First-principles data

When TiZrTe4 (P2/m) (sheared by +1.8% between the [010] and [100] axes) is calculated with vdW-DF3-opt1, the energy relative to the unstrained cell is 0.607 meV/atom and the shear stress is 0.390 GPa.
We ran r2SCAN on Zn4RhSc (F-43m) (+2.4% [001] uniaxial strain, lateral dimensions fixed) and found that its energy relative to the unstrained cell is 6.136 meV/atom and its uniaxial stress, positive in tension is 5.545 GPa.
We ran SevenNet-l3i5+D3(BJ) (machine-learned potential) on TiP2O6F2 (P-3m1) (under biaxial strain of -1.5% in the (0001) plane) and found that its energy relative to the unstrained cell is 4.236 meV/atom and its mean in-plane stress, positive in tension is -3.488 GPa.
When TiSi2C3 (I-4m2) (uniaxial strain ∥ [001]: +1.5%) is calculated with LDA, the energy relative to the unstrained cell is 1.834 meV/atom and the uniaxial stress, positive in tension is 3.845 GPa.
When AgCuFr2O4 (Amm2) (uniaxial strain ∥ [100]: +1%) is calculated with r2SCAN, the energy relative to the unstrained cell is 0.963 meV/atom and the uniaxial stress, positive in tension is 1.258 GPa.
We ran PET-OMAD-S (machine-learned potential) on Zn2Ag4Si2Se3S5 (P1) (+4.5% [100] uniaxial strain, lateral dimensions fixed) and found that its energy relative to the unstrained cell is 14.70 meV/atom and its uniaxial stress, positive in tension is 4.729 GPa.
When In2CuAsSe2 (I-4m2) (under biaxial strain of +1.5% in the (001) plane) is calculated with PBEsol+SOC, the energy relative to the unstrained cell is 2.267 meV/atom and the mean in-plane stress, positive in tension is 0.949 GPa.
When rock-salt CaO (Fm-3m) (-3% biaxial strain in the (111) plane) is calculated with PBEsol, the energy relative to the unstrained cell is 20.52 meV/atom and the mean in-plane stress, positive in tension is -8.096 GPa.